Simulation summary

the Cu vacancy on Al/Cu-terminated C2/m CuAl(20-1) (ideal cut, cell with β = 125°) was studied in PBEsol + transition-state theory with r2SCAN vibrations (remark: the same calculation in r2SCAN missed its lab check on pure metals' adatoms; a lower path may exist; a lower form of the defect may exist; another, rearranged cut of this plane is lower; this ideal face wouldn't be stable in equilibrium), where its log10 D of the defect itself, not weighted by its concentration, in cm²/s at 300 °C across [0-10] equals -12.1, its log10(δD_s / cm³ s⁻¹) at 100 °C across [0-10], stoichiometric crystal equals -28.7, its log10(δD_s / cm³ s⁻¹) at 300 °C across [0-10], stoichiometric crystal equals -21.4 and its log10(δD_s / cm³ s⁻¹) at 400 °C across [0-10], stoichiometric crystal equals -19.3.
the Rh vacancy on Si-terminated B20 RhSi(110) (ideal cut, lowest-energy termination) was studied in RPBE + transition-state theory with r2SCAN vibrations (remark: the same calculation in r2SCAN missed its lab check on pure metals' adatoms; a lower path may exist), where its log10 D of the defect itself, not weighted by its concentration, in cm²/s at 300 °C across [001] equals -17.4, its log10(δD_s / cm³ s⁻¹) at 100 °C across [001], stoichiometric crystal equals -43.4, its log10(δD_s / cm³ s⁻¹) at 300 °C across [001], stoichiometric crystal equals -31.1 and its log10(δD_s / cm³ s⁻¹) at 400 °C across [001], stoichiometric crystal equals -27.7.